Calculated properties

Within RPBE//r²SCAN+rVV10, the reaction Ca(HCOO)* + F* → Ca vacancy + CaF(HCOO)(g) at a top Ca atom (originally bonded to 7 F) on CaF2 (111) (1.52 nm² slab cell) (remark: not checked against measurements) is found to have a desorption energy of the etch product of 4.02 eV. The reaction Sn(NH3)2* + 4 F* → Sn vacancy + SnF4(NH3)2(g) at a top Sn atom (originally bonded to 6 F) on SnF4(001) (1.65 nm² cell) was studied in ωB97M-V//r²SCAN+rVV10 (remark: not checked against measurements), where its desorption energy of the etch product equals 4.30 eV. Within rev-vdW-DF2//r²SCAN+rVV10, the reaction Ga(HCOO)3* → Ga vacancy + Ga(HCOO)3(g) at a top Ga atom (originally bonded to 5 F) on amorphous GaF3 (1.39 nm² slab cell) (remark: not checked against measurements; one site of one small amorphous model) is found to have a desorption energy of the etch product of 2.37 eV. Within RPBE//r²SCAN+rVV10, the reaction Hf(tfac)2* + 2 F* → Hf vacancy + HfF2(tfac)2(g) (tfac = trifluoroacetylacetonate) at a top Hf atom (originally bonded to 6 F) on HfF4 (100) (1.52 nm² slab cell) (remark: not checked against measurements; a state may be metastable) is found to have a desorption energy of the etch product of -0.28 eV. The reaction MnI* + Cl* → Mn vacancy + MnClI(g) at a top Mn atom (originally bonded to 5 Cl) on MnCl2(10-14) (1.58 nm² cell) was studied in RPBE//r²SCAN+rVV10 (remark: not checked against measurements), where its desorption energy of the etch product equals 0.93 eV. The reaction Sn(C2H5)2* + 2 F* → Sn vacancy + SnF2(C2H5)2(g) at a top Sn atom (originally bonded to 5 O and 1 F) on fluorinated rutile SnO2(110), with 9.3 F per nm² (1.29 nm² cell) was studied in r²SCAN+rVV10 (remark: not checked against measurements; a state may be metastable; sensitive to the slab's thickness), where its desorption energy of the etch product equals 3.11 eV. The reaction Sc(N2H4)* + 3 F* → Sc vacancy + ScF3(N2H4)(g) at a top Sc atom (originally bonded to 5 F) on ScF3(100) at its fivefold site (1.62 nm² cell) was studied in ωB97M-V//r²SCAN+rVV10 (remark: not checked against measurements; includes a rearrangement of the surface; the vacancy's form may be peculiar to r2SCAN+rVV10), where its desorption energy of the etch product equals 5.99 eV. The reaction Ti(OiPr)4* + 4 H* (on O) → Ti vacancy holding 4 H + Ti(OiPr)4(g) at a top Ti atom (originally bonded to 5 O) on clean TiO2(110) (rutile) (1.15 nm² slab cell) was studied in rev-vdW-DF2//r²SCAN+rVV10 (remark: not checked against measurements; a state may be metastable; crowded by its periodic images; sensitive to the slab's thickness), where its desorption energy of the etch product equals 2.07 eV. Within ωB97M-V//r²SCAN+rVV10, the reaction Mg(dmae)* + Cl* → Mg vacancy + MgCl(dmae)(g) (dmae = 2-dimethylaminoethoxide) at a top Mg atom (originally bonded to 5 Cl) on MgCl2 (10-14) (1.56 nm² slab cell) (remark: not checked against measurements) is found to have a desorption energy of the etch product of 4.16 eV. Within r²SCAN+rVV10, the reaction Al(NMe2)3* → Al vacancy + Al(NMe2)3(g) at a top Al atom (originally bonded to 5 F) on α-AlF3(11-20) (1.39 nm² slab cell) (remark: not checked against measurements; a state may be metastable) is found to have a desorption energy of the etch product of 3.50 eV. Within HSE06-D3(BJ)//r²SCAN+rVV10, the reaction Al(NH2)* + 2 F* → Al vacancy + AlF2(NH2)(g) at a top Al atom (originally bonded to 3 F and 3 O) on fluorinated α-Al2O3(0001) with 10.2×10¹⁴ F/cm² (with surface reconstruction, 1.37 nm² surface cell) (remark: not checked against measurements; the surface has many rebuilt forms, and lower ones may exist) is found to have a desorption energy of the etch product of 5.46 eV. The reaction Zr(C2H5)* + 3 F* → Zr vacancy + ZrF3(C2H5)(g) at a top Zr atom (originally bonded to 6 F) on amorphous ZrF4 (1.39 nm² slab cell) was studied in RPBE//r²SCAN+rVV10 (remark: not checked against measurements; one site of one small amorphous model), where its desorption energy of the etch product equals 1.37 eV. Within r²SCAN+rVV10, the reaction FeCl2(py)* → FeCl2(py)(g) (py = pyridine) at the added Fe atom (originally bonded to 4 Fe) on Fe(110) with an adatom (1.44 nm² cell) (remark: not checked against measurements; a state may be metastable) is found to have a desorption energy of the etch product of 5.39 eV. Within HSE06-D3(BJ)//r²SCAN+rVV10, the reaction Mg(acnac)* + F* → Mg vacancy + MgF(acnac)(g) (acnac = 4-iminopent-2-en-2-olate) at a top Mg atom (originally bonded to 5 F) on MgF2(110) (1.58 nm² cell) (remark: not checked against measurements) is found to have a desorption energy of the etch product of 5.53 eV. Within HSE06-D3(BJ)//r²SCAN+rVV10, the reaction Hf(PMe3)* + 4 F* → Hf vacancy + HfF4(PMe3)(g) at a top Hf atom (originally bonded to 6 F; already out on the surface, 6.3 Å from its lattice site) on fluorine-terminated m-HfO2(-111) with a F surface density of 18.3 nm⁻² (with surface reconstruction, 1.31 nm² surface cell) (remark: not checked against measurements; a state may be metastable; the surface has many rebuilt forms, and lower ones may exist; the surface is metastable, as it has a lower form) is found to have a desorption energy of the etch product of 3.26 eV. The reaction HfCl* + 3 F* → Hf vacancy + HfF3Cl(g) at a top Hf atom (originally bonded to 6 F) on HfF4 (-111) (1.78 nm² slab cell) was studied in rev-vdW-DF2//r²SCAN+rVV10 (remark: not checked against measurements), where its desorption energy of the etch product equals 2.31 eV. Within ωB97M-V//r²SCAN+rVV10, the reaction La(SCH3)2* + Cl* → La vacancy + LaCl(SCH3)2(g) at a top La atom (originally bonded to 8 Cl) on LaCl3(10-10) (1.96 nm² cell) (remark: not checked against measurements) is found to have a desorption energy of the etch product of 6.30 eV. The reaction Ag(TMEDA)* + Cl* → Ag vacancy + AgCl(TMEDA)(g) (TMEDA = tetramethylethylenediamine) at a top Ag atom (originally bonded to 4 Cl) on AgCl (100) (1.81 nm² slab cell) was studied in r²SCAN+rVV10 (remark: not checked against measurements; the whole slab distorted, so it may not be the real surface), where its desorption energy of the etch product equals 2.68 eV. The reaction Ba(py)2* + 2 F* → Ba vacancy + BaF2(py)2(g) (py = pyridine) at a top Ba atom (originally bonded to 7 F) on BaF2(111) (1.48 nm² cell) was studied in HSE06-D3(BJ)//r²SCAN+rVV10 (remark: not checked against measurements; a state may be metastable), where its desorption energy of the etch product equals 5.65 eV. The reaction Cu(NH3)2* + Br* → Cu vacancy + CuBr(NH3)2(g) at a top Cu atom (originally bonded to 3 Br) on CuBr (110) (1.78 nm² slab cell) was studied in rev-vdW-DF2//r²SCAN+rVV10 (remark: not checked against measurements; a state is an ion pair, not a neutral adsorbed molecule; the whole slab distorted, so it may not be the real surface), where its desorption energy of the etch product equals 2.07 eV. The reaction CaCl2(TMEDA)* + 2 H* (on O) → Ca vacancy holding 2 H + CaCl2(TMEDA)(g) (TMEDA = tetramethylethylenediamine) at a top Ca atom (originally bonded to 5 O) on unpassivated CaO(100) surface (1.37 nm² slab cell) was studied in RPBE//r²SCAN+rVV10 (remark: not checked against measurements; a state may be metastable), where its desorption energy of the etch product equals 1.17 eV. Within rev-vdW-DF2//r²SCAN+rVV10, the reaction Co(CO)2* + 2 Cl* → CoCl2(CO)2(g) at the added Co atom (originally bonded to 4 Cl) on CoCl2(10-14) with one added CoCl2 unit (1.49 nm² slab cell) (remark: not checked against measurements; another spin state is close in energy) is found to have a desorption energy of the etch product of 1.55 eV. The reaction Hf(HCOO)2* + 2 F* → Hf vacancy + HfF2(HCOO)2(g) at a top Hf atom (originally bonded to 6 F) on amorphous HfOF2 (1.39 nm² cell) was studied in RPBE//r²SCAN+rVV10 (remark: not checked against measurements; a state may be metastable; one site of one small amorphous model), where its desorption energy of the etch product equals 0.86 eV. Within rev-vdW-DF2//r²SCAN+rVV10, the reaction Cu(CH3)* → Cu vacancy + Cu(CH3)(g) at a top Cu atom (originally bonded to 3 Cl) on CuCl (110) (1.60 nm² slab cell) (remark: not checked against measurements; the whole slab distorted, so it may not be the real surface) is found to have a desorption energy of the etch product of 2.06 eV. Within r²SCAN+rVV10, the reaction Li(NH2)* → Li vacancy + Li(NH2)(g) at a top Li atom (originally bonded to 5 F) on LiF (100) (1.18 nm² slab cell) (remark: not checked against measurements) is found to have a desorption energy of the etch product of 3.51 eV. Within ωB97M-V//r²SCAN+rVV10, the reaction Ga(CF3COO)3* → Ga vacancy + Ga(CF3COO)3(g) at a top Ga atom (originally bonded to 3 F and 2 O) on fluorinated β-Ga2O3(010), with 11.6 F per nm² (1.37 nm² cell) (remark: not checked against measurements; a state may be metastable; the surface is metastable, as it has a lower form) is found to have a desorption energy of the etch product of 5.65 eV.